{"formula": "GaP", "case": "phosphorus vacancy defect paired with an interstitial hydrogen atom, charge state 0", "xc": "r2SCAN", "remark": "the vacancy's electrons may be shared out unevenly", "Bader charge of one P atom 3.8 Å from the defect center [e]": -0.80, "mean Bader charge per atom for 2 Ga atoms lying 4.0 Å from the defect center [e]": 0.80, "Bader charge of one P atom 4.3 Å from the defect center [e]": -0.80, "mean Bader charge per atom for 2 Ga atoms lying 5.2 Å from the defect center [e]": 0.79}